First-principles data

Task: estimate the LDA result for Cl substituting for B in Ta3B2 (P4/mbm) (1 in 12).
Answer: D(E) averaged from about 0.4 eV below to about 0.4 eV above E_F 0.269 states/eV per atom

Q: What does PBEsol give for Nb substituting for Ti (next to 2 As and 10 Ti) in Ti3As (I-4) (1 in 24)?
A: The D(E) averaged from about 0.4 eV below to about 0.4 eV above E_F is 0.889 states/eV per atom.

Task: estimate the r²SCAN+rVV10 result for Pt incorporated on the Au sublattice (Pt_Au) in L12-ordered CuAu3 (site fraction 1/24).
Answer: D(E) averaged from about 0.4 eV below to about 0.4 eV above E_F 0.265 states/eV per atom

Q: What does PBEsol give for Ga2Au5Ge2 (C2/m, No. 12)?
A: The D(E) averaged from about 0.4 eV below to about 0.4 eV above E_F is 0.349 states/eV per atom.

Task: estimate the WC result for Co substituting for Ni in U2Ni2Sn (P4/mbm) (25% Co).
Answer: D(E) averaged from about 0.4 eV below to about 0.4 eV above E_F 1.925 states/eV per atom, spin polarisation in the vicinity of the Fermi level 17.02 %, total magnetization of the cell 1.759 Bohr magnetons and largest local magnetic moment (spin contribution) 0.420 Bohr magnetons

Task: estimate the rVV10 result for Bi incorporated on the W sublattice (Bi_W) in MoW2NbS8 (Imm2, No. 44) (site fraction 1/4).
Answer: D(E) averaged from about 0.4 eV below to about 0.4 eV above E_F 0.435 states/eV per atom

Task: estimate the r2SCAN result for Zn substituting for Ni in MoPtNi4 (F-43m) (1 in 16).
Answer: D(E) averaged from about 0.4 eV below to about 0.4 eV above E_F 0.948 states/eV per atom

Q: What does HSE06 give for a neutral Pt-on-Pd antisite (5-fold site) in Ca2PtPd3Al4 (P-4m2) (30-atom cell)?
A: The D(E) averaged from about 0.4 eV below to about 0.4 eV above E_F is 0.383 states/eV per atom.